DFT results

[r²SCAN] LiAlSi2As4 [Pna2_1]: V/N = 21.8 A^3/atom
[r²SCAN] Hf4Os7Ge6 [Im-3m]: V/N = 15.8 A^3/atom